When a Mn substitutional on Cr in Al3Cr (I4/mmm, tetragonal) (on 1 of 8 sublattice sites) is calculated with PBEsol+DMFT, the largest lasting moment of a d shell in the paramagnet is 1.998 μB and the largest instantaneous moment of a d shell is 2.562 μB.
We ran PBEsol+DMFT on NbTiPb2O6 (P4/mmm, tetragonal) and found that its largest lasting moment of a d shell in the paramagnet is 0.179 μB and its largest instantaneous moment of a d shell is 1.463 μB.
When the neutral La self-interstitial in Cr4LaSe8 (R-3m, rhombohedral) (26-atom simulation cell) is calculated with PBEsol+DMFT, the largest lasting moment of a d shell in the paramagnet is 3.159 μB and the largest instantaneous moment of a d shell is 3.387 μB.
When a (11-20)-oriented NiCaO3 surface (R-3c, rhombohedral) (5.3 Å thick film) is calculated with PBEsol+DMFT, the largest lasting moment of a d shell in the paramagnet is 0.020 μB and the largest instantaneous moment of a d shell is 1.259 μB.